DFT (r2SCAN) gives rs-AlN with 16.7 cation% Ca and 16.7 cation% Hf (σ = 0, single SQS configuration, Al₃₂Ca₈Hf₈N₄₈) (remark: the same calculation in r2SCAN+rVV10 missed its lab check) a relative energy (wurtzite phase = 0) of 257.1 meV per formula unit.
DFT (PBEsol) predicts that ZrO₂, polar orthorhombic Pca21 structure, O sublattice 3.12% vacant with no charge compensation (stress: 0, cell: Zr₃₂O₆₂, polarization reversal path: lowest found without constraints, formula units switched: 32) (remark: not checked against measurements; a path that begins at a vacancy wasn't tried) has a ferroelectric switching energy barrier of 43.8 meV per formula unit.
HSE06 on r²SCAN geometries gives Wᵢ migration in molybdenum mononitride [Pnma, #62] (axes b < c < a) (remark: not checked against measurements; the perfect host can distort, which makes this less sure; a hybrid on so coarse a k-mesh is unreliable in a metal) a diffusion barrier along [010] of 2.62 eV.
harmonic transition-state theory on optB88-vdW//rev-vdW-DF2 gives CH₃NC(CH₃)O(a) → CH₃C(O)NCH₂(a) + H(a) on the Rh(111) facet (remark: the same calculation in rev-vdW-DF2 missed its lab check on barriers) a log10(k1/s⁻¹), forward step, T = 200 °C of 5.6, a log10(k1/s⁻¹), forward step, T = 300 °C of 6.8, a log10(k1/s⁻¹), forward step, T = 400 °C of 7.6 and a log10 of the backward rate constant in site⁻¹ s⁻¹ at 300 °C and unit coverages of 6.0.
rev-vdW-DF2//PBE0-D3(BJ) gives the gas-phase reaction MoO3 → MoO2 + O (remark: not checked against measurements) a ΔH_rxn at 298 K of 638.9 kJ/mol.
CCSD(T)//ωB97X-D3(BJ) predicts that the gas-phase ion-pair formation e⁻ + GeCl3(OH) → GeCl3⁺ + OH⁻ + e⁻ (remark: not checked against measurements) has a thermodynamic energy threshold E_thr at 0 K of 10.94 eV.
LAK ΔSCF on r²SCAN geometries predicts that an O atom (of a hydroxyl; neighbours Zn at 2.08 Å (which has 5 O), In at 2.27 Å (6 O), In at 2.31 Å (4 O); H at 0.976 Å; 0.98 Å from the defect) at interstitial H (charge -1; as a hydroxyl; nearest metals Zn at 2.3 Å, In at 2.4 Å, In at 2.7 Å, In at 2.8 Å and In at 3.0 Å) in a-In–Ga–Zn–O with cation ratio In:Ga:Zn = 3:1:2 (remark: a learned potential made the glass; metals trap two of the electrons, and in HSE06 such forms are almost never as stable as charge +1; includes a lasting rearrangement of the glass; without the cell's charged background, about 0.2 eV higher per unit of positive charge) has an O 1s core-level binding energy shift relative to the O average in the defect-free film of 1.94 eV.
r²SCAN+rVV10 predicts that the clean α-Al₂O₃(0001) surface with an adsorbed Ag_3 cluster (energetically best arrangement flat on the substrate) (remark: the flat form isn't level) has a shortest Ag-Ag distance in the cluster of 2.65 Å, a min. distance to a surface oxygen atom of 2.29 Å, a Q_Bader of the cluster of 0.03 e, a cluster net spin magnetic moment from Hirshfeld analysis of 0.6 μ_B and an adhesion energy relative to the free cluster frozen in its supported geometry (positive = bound) of 2.53 eV.